DFT results

Calculations on a Ge dangling bond backed by two Ge and one O, with the dangling-bond Ge swapped for Sb, near the HfO2 interface on Ge(001) (0.3 Å into the Ge from interface 2, the lower (001) face of Ge against HfO2) with DFT (r2SCAN) (remark: one site in one model; not checked against measurements) yield a passivation reaction energy (negative if exothermic) exchanging atoms with rhombohedral Sb and Ge (Fermi level at mid-gap of Ge) of -0.37 eV.